{"formula": "NbSeTe", "sg": "P63mc", "xc": "DFT (LDA)", "mean density of states in a window of roughly ±0.2 eV centred on EF [states/eV per atom]": 1.016}
{"formula": "Pt3Cu", "sg": "Pmmm", "case": "+2.4% uniaxial strain along [001]", "xc": "DFT (PBE)", "mean density of states in a window of roughly ±0.2 eV centred on EF [states/eV per atom]": 1.434, "⟨vF⟩ [10⁵ m/s]": 2.641, "strain energy [meV per atom]": 3.713}
{"formula": "TiPtSi2", "sg": "Pmn2_1", "case": "-0.75% biaxial strain in the (001) plane", "xc": "DFT (PBE)", "mean density of states in a window of roughly ±0.2 eV centred on EF [states/eV per atom]": 0.432, "strain energy [meV per atom]": 1.329, "⟨σ∥⟩ (tension positive) [GPa]": -1.880}
{"formula": "Ni2FeMo", "sg": "P4/mmm", "xc": "PW91", "mean density of states in a window of roughly ±0.2 eV centred on EF [states/eV per atom]": 0.800, "⟨vF⟩ [10⁵ m/s]": 3.381, "spin polarization near EF [%]": -27.21, "largest on-site spin moment [μB]": 2.671}